According to PBE0-D3(BJ), gaseous SnMe3(NH2) has a minimum Sn-C distance from the central atom to a ligand of 2.141 Å, a longest tin-carbon distance from centre to ligand of 2.152 Å, a Sn-N internuclear separation (center-ligand) of 2.046 Å, an intrinsic atomic orbital partial charge on the central tin of 1.30 e and a net Bader charge on the Sn center of 1.75 e.